DFT results

formula & space group & method & result \\
\hline
Cs$_{2}$PtSSe & Imm2 & PET-OMat-S+D3(BJ) (machine-learned potential) & volume 30.1 Å³/atom \\
V6PtMg & Pm-3 & MS-PBEl & formation energy -0.07 eV/atom \\